| crystal | space group | case | theory | fundamental gap from one-shot GW on top of HSE06 including spin–orbit effects [eV] | conduction band edge spin splitting (HSE06+G0W0 with SOC) [eV] | offset of the lowest unoccupied d level above the conduction band edge from HSE06-based G₀W₀ including spin-orbit coupling [eV] |
|---|---|---|---|---|---|---|
| MgFeVO₄ | No. 74 | start: HSE06 | spin-polarised G0W0@HSE06 (with r2SCAN+U's spin-orbit coupling added) | 1.88 | 2.56 | 0.00 |
| Cu₂In₂O₅ | No. 18 | start: HSE06 | spin-polarised G0W0@HSE06 (with r2SCAN+U's spin-orbit coupling added) | 2.92 | 0.00 | 1.36 |
| Ni₆CrO₈ | No. 225 | start: HSE06 | spin-polarised G0W0@HSE06 (with r2SCAN+U's spin-orbit coupling added) | 2.53 | 1.22 | 0.00 |
| vanadium ferrite | No. 74 | start: HSE06 | spin-polarised G0W0@HSE06 (with PBEsol+U's spin-orbit coupling added) | 1.43 | 0.98 | 0.00 |
| NiTeO4 | P21/c | start: HSE06 | spin-polarised G0W0@HSE06 (with r2SCAN+U's spin-orbit coupling added) | 3.33 | 0.00 | 2.78 |
| Ni₂FeAlV₂O₈ | No. 12 | start: HSE06 | spin-polarised G0W0@HSE06 (with r2SCAN+U's spin-orbit coupling added) | 2.66 | 1.73 | 0.00 |
| MnZrO₃ | No. 161 | start: HSE06 | spin-polarised G0W0@HSE06 (with r2SCAN+U's spin-orbit coupling added) | 5.36 | 0.00 | 0.22 |
| CuAlCrO₄ | No. 15 | start: HSE06 | spin-polarised G0W0@HSE06 (with r2SCAN+U's spin-orbit coupling added) | 3.50 | 2.20 | 0.00 |
| B8 manganese monoxide | - | start: HSE06 | spin-polarised G0W0@HSE06 (with r2SCAN+U's spin-orbit coupling added) | 3.63 | 0.00 | 1.61 |
| Fe2AlVO6 | R3 | start: HSE06 | spin-polarised G0W0@HSE06 (with r2SCAN+U's spin-orbit coupling added) | 2.17 | 1.98 | 0.00 |
| La2FeVO6 | C2/m | start: HSE06 | spin-polarised G0W0@HSE06 (with r2SCAN+U's spin-orbit coupling added) | 0.84 | 0.73 | 0.00 |
| CuCdO₂ | No. 67 | start: HSE06 | spin-polarised G0W0@HSE06 (with r2SCAN+U's spin-orbit coupling added) | 2.32 | 0.00 | 1.30 |